First-principles data

Task: estimate the mBEEF result for tetragonal ordered KBr₀.₂I₀.₈ [I4/mmm, No. 139].
Answer: computed minimum direct band gap 4.971 eV

Q: What does r²SCAN+rVV10 give for CaCdZnTe2Se [C2]?
A: The computed minimum direct band gap is 1.574 eV.

Task: estimate the hybrid DFT (HSE06) result for monoclinic Y₆C₃Se₂S [C2/m, No. 12] (+1.5% equibiaxial strain in (001), other strain components zero).
Answer: computed minimum direct band gap 0.931 eV

Q: What does hybrid DFT (HSE06) give for monoclinic GeSiCSn [Cc, No. 9] (10 GPa)?
A: The computed minimum direct band gap is 0.391 eV.

Task: estimate the revPBE0 result for CaAg2O4 [I41/a].
Answer: computed minimum direct band gap 3.348 eV

Q: What does r²SCAN+rVV10 give for rhombohedral RbBiSeTe [R3m, No. 160] (in the RbBiSTe lattice)?
A: The computed minimum direct band gap is 1.795 eV.

Q: What does DFT-PBEsol give for MgHgBeS3 [Imm2] (-3% biaxial strain in the (001) plane)?
A: The computed minimum direct band gap is 1.484 eV.

Q: What does TASK give for monoclinic YNbSe₄ [C2/c, No. 15]?
A: The computed minimum direct band gap is 0.622 eV.

Task: estimate the evGW@r²SCAN result for rhombohedral ordered In₀.₅Al₀.₅P₀.₇₅Sb₀.₂₅ [R3m, No. 160] (+2% equibiaxial strain in (112̄0), other strain components zero).
Answer: computed minimum direct band gap 1.142 eV

Q: What does DSH give for trigonal Mg₃Hg₂ZnSe₆ [P3m1, No. 156]?
A: The computed minimum direct band gap is 1.513 eV.

Task: estimate the rVV10 result for monoclinic GaSeI [P2₁/m, No. 11].
Answer: computed minimum direct band gap 0.709 eV

Q: What does HSEsol give for monoclinic Mg₂Bi₂O₇ [C2/m, No. 12]?
A: The computed minimum direct band gap is 2.253 eV, the VRH shear modulus G is 25.23 GPa, the polycrystalline Young's modulus (Hill) is 69.15 GPa, the isotropic Poisson ratio (VRH) is 0.370, the longitudinal sound velocity vl (polycrystalline) is 4.488 km s⁻¹ and the speed of sound (shear waves, polycrystal) is 2.038 km s⁻¹.